Calculated properties

Ba$_{3}$AlSb$_{2}$SO$_{8}$ (space group P$\bar{1}$) (closely spaced impurity pair) was studied in HSE06 hybrid DFT (remark: doubtful: it includes the strain energy of another functional's geometry), where its pair association energy (negative favors association) equals -0.717 eV.

Within HSE06 hybrid DFT, intermetallic Y$_{7}$TaIr$_{6}$Au$_{2}$ (space group I4/mmm) (dopant pair: middle) (remark: doubtful: it includes the strain energy of another functional's geometry) is found to have a pair association energy (negative favors association) of 0.046 eV.

Y$_{2}$Pd$_{6}$PS$_{7}$ (space group Cm) (closely spaced impurity pair) was studied in HSE06 hybrid DFT (remark: doubtful: it includes the strain energy of another functional's geometry), where its pair association energy (negative favors association) equals -0.009 eV.

Within optPBE-vdW, the copper aluminum nickel oxide Cu$_{4}$Al$_{7}$NiO$_{16}$ (space group C222$_{1}$) (dopant pair: middle) (remark: doubtful: it includes the strain energy of another functional's geometry) is found to have a pair association energy (negative favors association) of 0.119 eV.

Sr7TaO8 (space group I4/mmm) (far pair) was studied in WC (remark: doubtful: it includes the strain energy of another functional's geometry), where its pair association energy (negative favors association) equals -0.978 eV.

Within r2SCAN meta-GGA, Mg$_{12}$CSe$_{11}$ (space group P1) (closely spaced impurity pair) (remark: doubtful: the cells may be in different spin or electronic states, so their differences needn't come from the stated change) is found to have a pair association energy (negative favors association) of -0.811 eV.

Within r²SCAN+D3(BJ)-ATM, In$_{4}$Al$_{7}$GeAs$_{10}$Sb$_{2}$ (space group P3m1) (dopant pair: middle) (remark: doubtful: it includes the strain energy of another functional's geometry) is found to have a pair association energy (negative favors association) of -0.054 eV.

W2Mo2Si6GeC9 (space group Pm) (close pair) was studied in rev-vdW-DF2 (remark: doubtful: it includes the strain energy of another functional's geometry), where its pair association energy (negative favors association) equals -1.035 eV.

Nb$_{7}$B$_{6}$S (space group P$\bar{1}$) (closely spaced impurity pair) was studied in HSE06 hybrid DFT (remark: doubtful: it includes the strain energy of another functional's geometry), where its pair association energy (negative favors association) equals 0.081 eV.

Ta$_{2}$Nb$_{5}$MoAsP$_{7}$ (space group P1) (large pair separation) was studied in r2SCAN meta-GGA, where its pair association energy (negative favors association) equals -0.021 eV.

Ag$_{4}$Cd$_{2}$Sn$_{2}$Te$_{7}$Se (space group P1) (closely spaced impurity pair) was studied in DFT-LDA (remark: doubtful: it includes the strain energy of another functional's geometry), where its pair association energy (negative favors association) equals 0.008 eV.

Bi$_{3}$Sb$_{9}$Se$_{10}$Cl$_{2}$Te$_{6}$ (space group P1) (closely spaced impurity pair) was studied in r²SCAN+D3(BJ) (remark: doubtful: the reference from which the result counts may be unsound), where its pair association energy (negative favors association) equals -0.163 eV.

Within r²SCAN+D3(BJ), the magnesium titanium bismuth oxide Mg$_{3}$Ti$_{5}$BiO$_{15}$ (space group P1) (closely spaced impurity pair) (remark: doubtful: it includes the strain energy of another functional's geometry) is found to have a pair association energy (negative favors association) of -0.764 eV.

intermetallic Hf$_{4}$Zn$_{5}$GaAl$_{6}$ (space group Cm) (closely spaced impurity pair) was studied in r²SCAN+SOC (remark: doubtful: it includes the strain energy of another functional's geometry), where its pair association energy (negative favors association) equals 0.051 eV.

Hg$_{2}$Zn$_{6}$Se$_{5}$STe$_{2}$ (space group P1) (closely spaced impurity pair) was studied in TM (remark: doubtful: it includes the strain energy of another functional's geometry), where its pair association energy (negative favors association) equals -0.087 eV.

As$_{14}$In$_{2}$Te$_{19}$ (space group P1) (large pair separation) was studied in DFT-LDA (remark: doubtful: it includes the strain energy of another functional's geometry), where its pair association energy (negative favors association) equals -0.245 eV.

AlGe$_{13}$C$_{2}$ (space group P1) (large pair separation) was studied in GFN1-xTB (tight binding) (remark: doubtful: it includes the strain energy of another functional's geometry), where its pair association energy (negative favors association) equals 0.119 eV.

Within r2SCAN meta-GGA, intermetallic Zr$_{13}$V$_{2}$Ni$_{12}$Al$_{3}$ (space group Pm) (large pair separation) (remark: doubtful: it includes the strain energy of another functional's geometry) is found to have a pair association energy (negative favors association) of 0.372 eV.

YMg$_{7}$C$_{8}$N$_{16}$ (space group C2/m) (closely spaced impurity pair) was studied in SevenNet-0 (machine-learned potential), where its pair association energy (negative favors association) equals 0.374 eV.

ScTi$_{7}$In$_{2}$C$_{4}$P$_{2}$ (space group Aem2) (large pair separation) was studied in HSE06 hybrid DFT (remark: doubtful: it includes the strain energy of another functional's geometry), where its pair association energy (negative favors association) equals -0.077 eV.

Within HSE06 hybrid DFT, ordered Ge$_{1.5}$Si$_{15.5}$Ga (space group Cm) (closely spaced impurity pair) (remark: doubtful: it includes the strain energy of another functional's geometry) is found to have a pair association energy (negative favors association) of -0.093 eV.

the titanium ruthenium silicide Ti$_{6}$RuSi$_{11}$ (space group P1) (large pair separation) was studied in HSE06 hybrid DFT (remark: doubtful: it includes the strain energy of another functional's geometry), where its pair association energy (negative favors association) equals -0.247 eV.

Mg$_{12}$B$_{23}$C (space group R32) (large pair separation) was studied in HSE06 hybrid DFT (remark: doubtful: it includes the strain energy of another functional's geometry), where its pair association energy (negative favors association) equals -0.016 eV.

Within vdW-DF-cx, HfIn7Bi8 (space group C2) (far pair) (remark: doubtful: it includes the strain energy of another functional's geometry) is found to have a pair association energy (negative favors association) of -0.171 eV.

Within CHGNet 0.3.0 (machine-learned potential), intermetallic Ag$_{10}$Au$_{2}$AlSn$_{3}$ (space group Pmm2) (closely spaced impurity pair) is found to have a pair association energy (negative favors association) of 0.106 eV.

intermetallic Ta$_{4}$Ir$_{4}$Al$_{7}$Pb (space group Fmm2) (closely spaced impurity pair) was studied in r2SCAN meta-GGA (remark: doubtful), where its pair association energy (negative favors association) equals -0.236 eV.

Pd$_{3}$Nb$_{6}$S$_{16}$Br$_{2}$ (space group P1) (dopant pair: middle) was studied in optB88-vdW (remark: doubtful: it includes the strain energy of another functional's geometry), where its pair association energy (negative favors association) equals -0.233 eV.

Sn$_{2}$Ge$_{2}$BSi$_{7}$ (space group P1) (dopant pair: middle) was studied in r²SCAN+SOC (remark: doubtful: it includes the strain energy of another functional's geometry), where its pair association energy (negative favors association) equals 0.228 eV.

Within rMS-RPBEl, intermetallic Mg$_{9}$AlPd$_{4}$Cu$_{2}$ (space group P1) (closely spaced impurity pair) (remark: doubtful: it includes the strain energy of another functional's geometry) is found to have a pair association energy (negative favors association) of 0.104 eV.

Within r2SCAN meta-GGA, intermetallic Ni$_{7}$RhAl$_{8}$ (space group I4/mmm) (closely spaced impurity pair) (remark: doubtful) is found to have a pair association energy (negative favors association) of -0.014 eV.

Within BEEF-vdW, intermetallic Ti$_{9}$Sc$_{2}$Al$_{25}$ (space group C2) (large pair separation) (remark: doubtful: it includes the strain energy of another functional's geometry) is found to have a pair association energy (negative favors association) of 0.590 eV.

Within DFT-LDA, intermetallic Ti$_{5}$NbNi$_{6}$Ag$_{3}$ (space group Cm) (closely spaced impurity pair) (remark: doubtful: it includes the strain energy of another functional's geometry) is found to have a pair association energy (negative favors association) of 0.026 eV.